Relaxed structures from a DFT study of O on As's site at the As core of the 30° Shockley partial in BAs (F-43m)

They can include metastable forms and reference structures, such as a clean host or a free molecule. Learned potentials proposed many of the starting structures, and made any amorphous part.

The defect in the dipole's cell (As287B288O, charge +1), relaxed in r2SCAN:
576
Lattice="18.0959 -16.6167 0.8433 17.1672 16.6167 -0.6945 0 0 13.5337" pbc="T T T"
As 10.551 7.941 -0.267
B 12.523 8.629 -0.17
B 24.259 8.665 -0.211
B 14.556 3.093 -0.052
As 14.513 5.169 -0.114
As 20.396 5.185 -0.095
B 16.473 5.861 -0.092
B 22.336 5.886 -0.139
As 16.461 7.937 -0.108
As 22.32 7.954 -0.15
B 18.418 8.627 -0.105
As 12.545 10.716 -0.149
As 18.432 10.702 -0.082
B 14.521 11.396 -0.09
B 20.387 11.393 -0.105
As 20.428 13.464 -0.053
As 18.503 2.415 -0.019
B 20.44 3.112 -0.046
As 14.576 13.474 -0.019
B 16.55 14.167 0.002
As 16.652 -0.351 0.094
B 12.696 0.323 0.113
B 18.586 0.341 0.07
B 10.921 -2.452 0.243
B 22.656 -2.408 0.225
As 10.735 -0.4 0.172
As 24.712 -5.858 0.381
B 9.014 -5.18 0.425
As 8.992 -3.092 0.405
As 26.689 -3.02 0.421
As 7.088 -5.897 0.497
B 26.684 -5.134 0.472
B 5.212 -2.475 0.58
As 5.436 -0.409 0.715
B 28.709 -2.375 0.771
B 3.484 0.331 0.827
As 34.784 -0.355 0.973
B 32.865 0.353 1.021
As 3.588 2.416 1.008
B 5.594 3.057 1.085
As 28.856 -0.295 1.156
As 5.616 5.155 1.166
B 29.117 3.188 1.297
As 29.14 5.24 1.327
B 7.588 5.845 1.322
B 25.252 5.925 1.443
As 25.236 7.977 1.449
B 9.566 8.656 1.39
As 9.534 2.265 1.501
As 27.183 2.525 1.488
As 11.527 5.127 1.496
As 23.32 5.202 1.539
As 13.503 7.929 1.537
As 21.432 2.424 1.645
B 11.546 3.017 1.567
B 23.359 3.132 1.581
As 17.464 5.178 1.608
B 13.504 5.838 1.557
B 19.415 5.872 1.596
As 19.4 7.946 1.583
B 15.473 8.621 1.578
B 21.352 8.645 1.554
As 15.493 10.703 1.603
As 21.36 10.721 1.573
B 17.459 11.392 1.618
B 21.53 0.35 1.729
As 15.561 2.41 1.661
B 17.51 3.103 1.659
As 17.511 13.47 1.68
B 19.475 14.161 1.666
B 17.759 -13.476 1.846
As 13.707 -0.359 1.8
As 19.594 -0.348 1.763
As 25.399 -0.295 1.751
B 15.651 0.338 1.769
As 15.801 -14.172 1.859
As 17.805 -11.403 1.911
B 19.768 -10.718 1.928
B 15.868 -7.944 1.949
As 15.849 -5.874 1.937
B 17.798 -5.186 1.926
As 11.888 -3.125 1.948
As 17.748 -3.113 1.875
B 13.819 -2.43 1.887
B 19.695 -2.422 1.872
B 9.506 0.124 1.869
B 13.917 -10.695 1.961
As 13.92 -8.63 1.98
As 19.785 -8.641 1.953
B 21.75 -7.957 1.996
As 21.741 -5.875 1.976
B 11.936 -5.192 1.99
B 23.703 -5.176 2.038
As 23.669 -3.095 1.966
B 25.621 -2.359 2.022
As 25.697 -8.669 2.14
B 10.014 -7.947 2.073
As 9.995 -5.882 2.078
B 8.056 -2.215 2.132
O 8.065 -0.603 2.133
As 27.678 -5.859 2.207
B 6.149 -5.196 2.214
B 27.168 0.572 2.174
As 6.156 -3.112 2.257
B 29.664 -5.196 2.373
As 29.709 -3.113 2.449
B 6.643 0.135 2.393
B 31.711 -2.44 2.521
As 2.444 -0.364 2.479
B 0.505 0.346 2.534
As 31.908 -0.354 2.694
B 30.028 0.35 2.779
As 6.627 2.3 2.77
As 30.085 2.454 2.93
B 28.166 5.936 3.035
B 8.579 3.035 3.108
B 26.21 3.291 3.139
As 8.58 5.134 3.06
As 26.206 5.298 3.131
As 10.552 7.945 3.116
B 10.548 5.845 3.153
B 22.342 5.881 3.242
As 22.321 7.948 3.232
B 12.524 8.633 3.214
B 24.265 8.645 3.169
As 12.543 10.721 3.236
As 12.587 2.386 3.302
As 24.326 2.461 3.277
B 14.55 3.091 3.325
B 20.446 3.109 3.334
As 14.51 5.167 3.268
As 20.4 5.182 3.287
B 16.47 5.86 3.288
As 16.459 7.936 3.274
B 18.417 8.627 3.278
As 18.43 10.701 3.3
B 14.519 11.398 3.296
B 20.385 11.394 3.282
As 20.422 13.465 3.34
B 18.601 0.341 3.445
B 24.363 0.369 3.389
As 18.507 2.415 3.361
As 14.571 13.477 3.369
B 16.547 14.168 3.387
As 18.723 -14.179 3.523
B 20.702 -13.49 3.544
As 10.708 -0.41 3.548
As 16.66 -0.35 3.465
As 22.477 -0.336 3.458
B 12.667 0.321 3.457
B 14.853 -13.465 3.573
As 14.885 -11.394 3.632
As 20.746 -11.414 3.617
B 16.836 -10.708 3.611
As 16.846 -8.635 3.636
B 18.801 -7.95 3.639
As 18.786 -5.875 3.626
B 14.864 -5.187 3.627
B 20.742 -5.188 3.647
As 14.814 -3.116 3.58
As 20.695 -3.114 3.589
B 16.754 -2.424 3.553
B 22.643 -2.408 3.611
B 22.723 -10.741 3.679
As 22.74 -8.652 3.701
As 10.996 -8.628 3.742
B 12.942 -7.942 3.681
As 12.921 -5.878 3.671
B 10.912 -2.458 3.66
B 24.71 -7.958 3.798
As 24.715 -5.859 3.762
B 9.01 -5.186 3.776
As 8.982 -3.098 3.791
As 26.704 -3.034 3.798
As 7.088 -5.91 3.881
B 26.69 -5.141 3.852
B 5.202 -2.468 3.999
B 27.229 0.567 4.001
B 28.737 -2.392 4.133
As 5.416 -0.396 4.092
B 3.462 0.336 4.156
As 34.772 -0.355 4.366
As 28.988 -0.318 4.418
B 32.841 0.351 4.424
As 3.581 2.417 4.378
B 5.585 3.061 4.45
As 5.613 5.16 4.529
B 29.136 3.196 4.643
As 27.214 2.516 4.718
As 29.146 5.244 4.695
B 7.586 5.847 4.704
B 9.565 8.657 4.775
As 9.619 2.347 4.897
As 11.553 5.159 4.881
As 23.317 5.202 4.93
B 13.519 5.857 4.941
B 25.25 5.923 4.854
As 13.512 7.939 4.92
As 25.236 7.974 4.851
B 21.339 8.624 4.936
As 25.525 -0.28 5.012
As 15.561 2.409 5.038
As 21.427 2.423 5.036
B 11.584 3.076 4.955
B 17.509 3.101 5.038
B 23.354 3.133 4.972
As 17.462 5.174 4.988
B 19.411 5.865 4.977
As 19.392 7.935 4.965
B 15.478 8.625 4.961
As 15.496 10.704 4.985
As 21.34 10.688 4.958
B 17.46 11.393 5
B 15.655 0.337 5.133
B 21.511 0.349 5.135
As 17.508 13.469 5.063
B 19.465 14.164 5.05
As 15.795 -14.173 5.246
B 17.756 -13.477 5.229
As 13.715 -0.363 5.16
As 19.585 -0.349 5.16
As 17.804 -11.403 5.293
B 13.92 -10.693 5.337
B 19.768 -10.717 5.308
As 19.785 -8.639 5.335
B 15.869 -7.944 5.33
As 15.849 -5.874 5.319
B 17.797 -5.186 5.308
As 11.904 -3.139 5.334
As 17.747 -3.113 5.257
As 23.681 -3.082 5.343
B 13.829 -2.433 5.267
B 19.693 -2.423 5.257
B 9.766 0.291 5.257
As 13.921 -8.63 5.359
B 10.017 -7.957 5.447
B 21.751 -7.954 5.376
As 10.003 -5.898 5.445
As 21.744 -5.871 5.357
B 11.943 -5.204 5.372
B 23.71 -5.169 5.418
B 25.647 -2.346 5.384
As 25.696 -8.668 5.523
As 27.675 -5.856 5.593
B 6.114 -5.247 5.603
B 8.042 -2.527 5.562
As 6.123 -3.199 5.654
B 29.658 -5.19 5.762
As 29.696 -3.103 5.843
As 2.438 -0.36 5.846
B 31.693 -2.433 5.91
B 0.513 0.349 5.902
B 6.253 0.325 5.859
As 8.05 -0.544 6.006
As 31.815 -0.34 6.104
B 29.861 0.385 6.198
As 6.536 2.381 6.172
As 30.035 2.47 6.319
As 8.573 5.133 6.446
B 28.176 5.913 6.413
B 8.566 3.027 6.489
B 26.271 3.12 6.511
As 26.241 5.204 6.507
B 10.549 5.848 6.537
As 10.552 7.947 6.5
B 22.334 5.878 6.627
As 22.316 7.942 6.617
B 12.526 8.633 6.596
B 24.257 8.644 6.555
As 12.545 10.719 6.616
B 24.511 0.38 6.738
As 12.62 2.398 6.688
As 18.502 2.413 6.744
As 24.348 2.442 6.653
B 14.569 3.101 6.711
B 20.439 3.109 6.718
As 14.521 5.176 6.652
As 20.394 5.18 6.671
B 16.477 5.863 6.673
As 16.461 7.938 6.658
B 18.416 8.625 6.662
As 18.424 10.699 6.685
B 14.521 11.397 6.675
B 20.376 11.386 6.666
As 14.573 13.475 6.746
As 20.406 13.459 6.723
As 16.655 -0.352 6.846
As 22.555 -0.337 6.819
B 18.587 0.339 6.827
B 16.545 14.168 6.765
As 18.723 -14.178 6.902
B 20.697 -13.486 6.921
B 16.756 -2.426 6.936
As 10.87 -0.382 6.934
B 12.778 0.327 6.858
B 14.83 -13.471 6.959
As 14.875 -11.396 7.016
As 20.744 -11.411 6.996
B 16.831 -10.711 6.994
As 16.844 -8.636 7.019
B 18.8 -7.95 7.022
As 18.787 -5.874 7.008
B 14.866 -5.191 7.009
B 20.745 -5.186 7.029
As 14.82 -3.12 6.962
As 20.7 -3.109 6.97
B 10.929 -2.465 7.033
B 22.656 -2.409 6.991
B 22.721 -10.741 7.056
As 22.739 -8.65 7.081
As 10.998 -8.647 7.121
B 12.944 -7.953 7.064
As 12.925 -5.889 7.054
As 24.712 -5.856 7.146
B 24.709 -7.955 7.181
B 9.048 -5.282 7.178
B 26.684 -5.133 7.238
As 9.035 -3.255 7.178
As 26.69 -3.019 7.188
As 7.089 -5.928 7.266
B 5.179 -2.468 7.374
B 28.71 -2.374 7.537
As 5.231 -0.366 7.501
B 3.344 0.349 7.586
As 34.78 -0.354 7.727
B 32.863 0.353 7.78
As 3.55 2.431 7.773
B 5.552 3.11 7.847
As 28.86 -0.294 7.922
As 5.597 5.186 7.924
B 29.117 3.19 8.064
As 29.139 5.243 8.094
B 7.581 5.852 8.089
B 25.252 5.914 8.209
As 25.24 7.961 8.215
B 9.566 8.659 8.157
As 9.64 2.357 8.272
As 27.183 2.525 8.255
B 11.602 3.085 8.335
B 23.358 3.128 8.348
As 11.56 5.166 8.263
As 23.319 5.196 8.306
B 13.524 5.863 8.324
As 13.513 7.944 8.304
B 15.478 8.628 8.346
B 21.339 8.621 8.32
As 21.339 10.684 8.34
As 15.572 2.412 8.427
As 21.43 2.422 8.412
B 17.516 3.103 8.425
As 17.465 5.176 8.374
B 19.413 5.864 8.363
As 19.393 7.934 8.35
As 15.493 10.707 8.37
B 17.454 11.393 8.386
As 17.497 13.469 8.449
B 19.45 14.163 8.436
As 19.59 -0.349 8.529
As 25.399 -0.294 8.518
B 15.687 0.338 8.531
B 21.527 0.348 8.496
As 15.798 -14.171 8.622
B 17.755 -13.476 8.608
As 17.749 -3.113 8.641
B 19.695 -2.423 8.638
As 13.768 -0.361 8.56
B 9.885 0.311 8.615
As 17.803 -11.402 8.675
B 13.917 -10.697 8.727
B 19.766 -10.716 8.69
As 13.92 -8.633 8.747
As 19.783 -8.639 8.718
B 15.868 -7.945 8.716
As 15.849 -5.875 8.704
As 21.74 -5.875 8.741
B 17.798 -5.187 8.692
As 11.918 -3.144 8.712
As 23.668 -3.094 8.732
B 13.844 -2.435 8.65
B 10.03 -7.988 8.838
B 21.748 -7.957 8.759
As 10.024 -5.948 8.841
B 11.95 -5.213 8.755
B 23.702 -5.175 8.804
B 25.622 -2.358 8.788
As 25.695 -8.664 8.907
B 8.065 -2.592 8.883
As 8.069 -0.565 8.864
B 27.169 0.572 8.941
As 27.679 -5.856 8.974
B 6.114 -5.253 8.98
As 6.121 -3.201 9.021
B 29.664 -5.194 9.14
As 29.709 -3.112 9.217
B 6.262 0.325 9.184
B 31.712 -2.44 9.288
As 2.374 -0.359 9.257
B 0.461 0.349 9.309
As 31.914 -0.354 9.461
B 30.032 0.351 9.547
As 6.543 2.385 9.535
As 30.085 2.456 9.699
As 8.575 5.133 9.825
B 28.168 5.933 9.811
B 8.575 3.025 9.864
B 26.21 3.29 9.908
As 26.206 5.296 9.902
B 10.551 5.85 9.919
As 10.552 7.949 9.884
B 24.266 8.627 9.935
As 24.325 2.46 10.045
As 14.522 5.177 10.036
B 22.34 5.874 10.01
As 16.461 7.939 10.042
As 22.319 7.938 9.999
B 12.525 8.635 9.982
B 18.416 8.626 10.045
As 12.543 10.723 10.004
B 20.378 11.387 10.046
As 12.624 2.4 10.072
As 18.507 2.414 10.131
B 14.572 3.103 10.096
B 20.446 3.107 10.103
As 20.398 5.178 10.055
B 16.477 5.864 10.057
As 18.426 10.7 10.068
B 14.519 11.399 10.065
As 14.569 13.478 10.139
As 20.411 13.46 10.099
As 16.665 -0.351 10.242
As 22.475 -0.337 10.226
B 12.791 0.329 10.233
B 18.603 0.34 10.219
B 24.362 0.369 10.157
B 16.542 14.168 10.159
As 18.706 -14.177 10.292
B 14.854 -13.465 10.342
B 20.679 -13.479 10.313
B 16.76 -2.425 10.323
As 10.893 -0.38 10.305
As 14.885 -11.394 10.4
As 20.737 -11.406 10.385
B 16.836 -10.709 10.379
B 22.712 -10.728 10.448
As 16.845 -8.635 10.404
B 18.801 -7.951 10.407
As 12.927 -5.885 10.443
As 18.785 -5.875 10.394
B 14.868 -5.189 10.397
B 20.742 -5.19 10.415
As 14.823 -3.118 10.35
As 20.694 -3.114 10.357
B 10.938 -2.464 10.4
B 22.642 -2.409 10.379
As 10.999 -8.634 10.522
As 22.736 -8.644 10.469
B 12.945 -7.947 10.452
As 24.714 -5.857 10.53
B 9.052 -5.284 10.545
As 9.043 -3.253 10.536
B 24.709 -7.955 10.566
As 7.095 -5.937 10.642
B 26.69 -5.14 10.619
As 26.704 -3.033 10.565
B 5.186 -2.467 10.743
B 27.231 0.566 10.768
B 28.738 -2.392 10.901
As 5.265 -0.37 10.862
B 3.367 0.346 10.952
As 3.555 2.428 11.15
As 34.767 -0.355 11.151
As 28.991 -0.319 11.186
B 32.838 0.351 11.203
B 5.556 3.099 11.221
As 5.599 5.179 11.305
B 29.137 3.196 11.415
As 27.215 2.516 11.487
As 29.146 5.244 11.469
B 7.581 5.847 11.47
B 9.565 8.657 11.543
As 9.639 2.352 11.65
As 11.558 5.163 11.645
B 25.25 5.924 11.625
As 25.237 7.976 11.625
B 11.595 3.084 11.716
B 23.354 3.133 11.741
As 23.317 5.202 11.7
B 13.522 5.861 11.707
B 19.412 5.866 11.746
As 13.514 7.941 11.688
As 19.394 7.936 11.733
B 15.48 8.627 11.729
B 21.341 8.626 11.702
As 21.344 10.691 11.719
As 8.06 -0.549 11.791
As 25.525 -0.28 11.779
As 15.564 2.41 11.814
As 21.427 2.424 11.805
B 17.512 3.102 11.81
As 17.464 5.175 11.758
As 15.498 10.705 11.754
B 17.461 11.393 11.769
As 17.511 13.469 11.832
B 19.47 14.164 11.817
As 19.584 -0.349 11.933
B 15.664 0.338 11.926
B 21.511 0.349 11.905
As 15.793 -14.173 12.018
B 17.754 -13.477 12.004
As 17.747 -3.113 12.029
B 13.834 -2.433 12.036
B 19.693 -2.423 12.027
As 13.727 -0.362 11.961
B 9.869 0.3 11.951
As 17.803 -11.403 12.064
B 13.921 -10.693 12.108
B 19.766 -10.717 12.081
As 13.922 -8.63 12.132
As 19.784 -8.639 12.105
B 21.75 -7.955 12.149
B 15.869 -7.944 12.101
As 15.849 -5.874 12.09
As 21.744 -5.871 12.127
B 11.944 -5.202 12.141
B 17.797 -5.187 12.078
As 11.909 -3.138 12.095
As 23.681 -3.083 12.111
B 10.018 -7.955 12.24
As 10.004 -5.896 12.245
B 23.709 -5.169 12.186
B 8.068 -2.529 12.213
B 25.647 -2.346 12.152
As 25.695 -8.667 12.291
As 27.675 -5.856 12.361
B 6.12 -5.244 12.352
As 6.14 -3.194 12.383
B 29.657 -5.19 12.53
B 6.365 0.304 12.544
As 29.696 -3.103 12.612
As 2.447 -0.362 12.65
B 31.692 -2.434 12.681
B 0.52 0.347 12.701
As 31.814 -0.341 12.878
As 6.551 2.367 12.902
B 29.86 0.384 12.969
As 30.036 2.468 13.089
B 8.553 3.013 13.237
As 8.572 5.124 13.208
B 28.175 5.918 13.189
B 26.271 3.121 13.279
As 26.241 5.207 13.278
B 10.544 5.84 13.301
As 24.348 2.443 13.42
B 24.512 0.381 13.506
As 12.598 2.387 13.457
As 22.557 -0.337 13.587
As 18.727 -14.179 13.679
B 14.83 -13.471 13.73
B 20.701 -13.488 13.702
As 14.813 -3.117 13.736
As 20.701 -3.109 13.738
B 16.751 -2.425 13.708
As 14.876 -11.397 13.785
As 20.746 -11.413 13.772
B 16.831 -10.711 13.764
B 22.724 -10.745 13.838
As 16.844 -8.636 13.788
B 12.941 -7.947 13.835
B 18.801 -7.95 13.792
As 12.92 -5.881 13.827
As 18.788 -5.874 13.777
B 14.863 -5.188 13.781
B 20.745 -5.186 13.799
As 22.741 -8.653 13.857
As 10.995 -8.639 13.903
B 24.71 -7.957 13.95
